Computed values

crystal; symmetry; case; method; remark; result; experiment
Cd3HgSe4; Pmn21; -; Stillinger-Weber (force field); -; cell volume per atom 27.8 Å³ per atom; -
trigonal Ba₂Au; P3̄m1; Cd(Au) center, 1 in 9; DFT-HSE06; -; density of states within about 0.4 eV of the Fermi energy 0.745 states/eV per atom; -
Ta3Nb4N7; P3m1; -; MACE-MPA-0 (machine-learned potential); -; "Voigt–Reuss–Hill shear modulus 173.0 GPa; VRH-averaged elastic modulus E 454.2 GPa; c11 665.2 GPa; c12 278.1 GPa; c13 240.6 GPa; c33 787.9 GPa"; -
Pt3Al2; P63/mmc; -; r2SCAN+SOC; doubtful: it includes the strain energy of another functional's geometry; ΔEf -0.89 eV per atom; -
hexagonal SrHOCl; P6₃mc; Br(Cl) center, 1 in 8; DFT-r2SCAN; -; substitution energy E_sub 0.46 eV; -
monoclinic InAl₄GaTe₃Se₃; Cm; -; optB88-vdW; doubtful: it includes the strain energy of another functional's geometry; mixing energy relative to InGa₅Te₃Se₃ and InAl₅Te₃Se₃ in the Cm structure -3.665 meV per atom; -
corundum-type In2O3; R-3c; -; HISS; -; "calculated maximum gap around the Fermi energy 3.735 eV; calculated HOMO-LUMO energy gap ΔEHL 3.735 eV"; optical gap = 3.7 eV (corundum (α))
Na2ZrTeO6; R-3; (11-20) surface, 8.3 Å film; sX-LDA; -; ionization potential (IP) 7.79 eV; -
tetragonal MgY₂Pd₃Al₄; P4̄m2; V(Y)× center, 40-atom cell; DFT-HSE06; -; density of states within about 0.4 eV of the Fermi energy 0.469 states/eV per atom; -
tetragonal Sr₂AuZn₄Sn₃; P4̄m2; V(Zn)× center (site 3 of 3), 30-atom cell; DFT-r2SCAN; -; density of states within about 0.4 eV of the Fermi energy 0.334 states/eV per atom; -
orthorhombic Ti₂Rh₅Si; Pbam; Rh(Si)× center, 32-atom cell; DFT-PBEsol; -; density of states within about 0.4 eV of the Fermi energy 0.550 states/eV per atom; -
trigonal Co₃AuSn₂ (101̄0); P3̄m1; 14.9 Å film; DFT-PBEsol; -; total magnetic moment per atom 0.37 μB per atom; -